When Sn6SiGe3 [#160] is calculated with HISS, the formation energy referenced to the R3m phases of Sn3Ge2 and Sn3Si2 is -1.214 meV per atom.